## AlW₅ [C2/m]
DFT-r2SCAN results
avg. NN distance at the Al site (8 neighbors): 2.771 angstrom